Computed values

* the gas-phase dissociative ionization e⁻ + AsPhCl2 → AsPhCl + Cl⁺ + 2 e⁻: B2GP-PLYP-D3(BJ)//ωB97X-D3(BJ) (remark: not checked against measurements) thermodynamic threshold energy at 0 K 16.09 eV
* the gas-phase ion-pair formation e⁻ + TiCl4 → TiCl3⁺ + Cl⁻ + e⁻: PBE0-D3(BJ)//ωB97X-D3(BJ) (remark: not checked against measurements) thermodynamic threshold energy at 0 K 9.25 eV
* gas-phase dissociative ionization e⁻ + CH3CO → CMe⁺ + O + 2 e⁻, parent molecule: acetyl radical: CCSD(T)//ωB97X-D3(BJ) (remark: not checked against measurements) thermodynamic threshold energy at 0 K 16.19 eV
* gas-phase dissociative ionization e⁻ + Ni(NMe2) → Ni + NMe2⁺ + 2 e⁻: ωB97M-V//ωB97X-D3(BJ) (remark: not checked against measurements; the double hybrid and the other functionals disagree; a ground state's spin is unsure; the ion is taken intact, though it has a lower isomer) thermodynamic threshold energy at 0 K 11.06 eV
* gas-phase ion-pair formation e⁻ + BMeCl2 → BMeCl⁺ + Cl⁻ + e⁻: PBE0-D3(BJ)//ωB97X-D3(BJ) (remark: not checked against measurements) thermodynamic threshold energy at 0 K 8.38 eV
* the gas-phase ion-pair formation e⁻ + IrF4 → IrF3⁺ + F⁻ + e⁻: PBE0-D3(BJ)//ωB97X-D3(BJ) (remark: not checked against measurements; includes a large, rough spin-orbit shift; a ground state's spin is unsure) thermodynamic threshold energy at 0 K 11.38 eV
* the gas-phase ion-pair formation e⁻ + GeH2Cl → GeHCl⁺ + H⁻ + e⁻: ωB97M-V//ωB97X-D3(BJ) (remark: not checked against measurements) thermodynamic threshold energy at 0 K 10.45 eV
* the gas-phase ion-pair formation e⁻ + CrS2 → CrS⁺ + S⁻ + e⁻: PBE0-D3(BJ)//ωB97X-D3(BJ) (remark: not checked against measurements) thermodynamic threshold energy at 0 K 8.85 eV
* gas-phase dissociative electron attachment e⁻ + ZnMe(OMe) → Zn(OMe)⁻ + CH3: ωB97M-V//ωB97X-D3(BJ) (remark: not checked against measurements) thermodynamic threshold energy at 0 K 1.56 eV
* gas-phase dissociative ionization e⁻ + B(NHMe)3 → B(NHMe)2 + NHMe⁺ (rearranged) + 2 e⁻: PBE0-D3(BJ)//ωB97X-D3(BJ) (remark: not checked against measurements) thermodynamic threshold energy at 0 K 10.97 eV
* the gas-phase dissociative electron attachment e⁻ + Bi(SiH3)2 → Bi(SiH3) + SiH3⁻: r2SCAN-D4//ωB97X-D3(BJ) (remark: not checked against measurements) thermodynamic threshold energy at 0 K 0.59 eV
* CHBr2⁻ formation by electron attachment to gas-phase CHBr3 with loss of a neutral bromine atom: r2SCAN-D4//ωB97X-D3(BJ) (remark: not checked against measurements) thermodynamic threshold energy at 0 K 0.85 eV